Computed values

hybrid DFT (HSE06) predicts that Fe on Ga's site next to Zn on Ga's site in wurtzite GaN (P63mc) (charge -1, spin 5/2, about Cs symmetry, nucleus: Ga with 4 N at 1.94 to 1.95 Å, 3.19 Å from the atom with the most spin, mean of 2 alike, the lower in isotropic coupling's size of 2 such) (remark: the isotropic part lacks core polarization) has an isotropic hf interaction constant a of ⁶⁹Ga of 5.90 MHz and a dipolar hyperfine coupling T(⁶⁹Ga) (A∥ = A_iso + 2T) of 0.84 MHz.